First-principles data

With DFT-PBEsol, we obtain for Ca2Mg3InZn6 (I4mm) a mean density of states in a window of roughly ±0.4 eV centred on EF of 0.365 states/eV per atom and a highest phonon frequency at q = 0 for the cell used in the calculation of 238.9 cm-1.
Calculations on Ti2Cu (P21/m) with DFT (r2SCAN) yield a mean density of states in a window of roughly ±0.2 eV centred on EF of 1.070 states/eV per atom.